{"compound": "MoC", "space_group": "P6₃/mmc, hexagonal", "method": "DFT (PBEsol)", "mean atomic volume [Å³ per atom]": 12}